compound & space group & theory & calculated smallest direct gap [eV] \\
\hline
Janus SnSSe & - & GW (G₀W₀@LDA) & 1.656 \\
tin magnesium selenide (SnMgSe$_{2}$) & #99 & DFT-PBEsol & 0.480 \\